TiScLa₂Ge₂ (#71) / r²SCAN / calculated density: 5.70 g/cc / E_hull (compound itself excluded from the hull): 25 meV per atom / E_coh per atom: 4.82 eV atom⁻¹ / DOS at the Fermi level: 0.62 per eV per atom